KGeON in Pca2_1; DFT (r2SCAN); D_calc 3.88 g/cm^3; decomposition energy (negative if stable) -66 meV/atom; cohesive energy (E_coh) 4.26 eV atom⁻¹
MgZrN2 in R-3m; hybrid DFT (HSE06); calculated band gap 2.0 eV